{"formula": "reaction Ni(Cp)* → Ni(cyclo[CCHCHCHCH])* + H* on Si-terminated NiSi2(111)", "xc": "optB88-vdW//rev-vdW-DF2", "remark": "this method puts whole depositions too far uphill", "reaction energy for separately adsorbed reactants and products [eV]": 0.07}